Computed values

Task: estimate the RPBE result for N2H4 on clean Ni(111) (1.20 intact molecules per nm²).
Answer: minimum N-Ni distance between adsorbate N and surface Ni 2.09 Å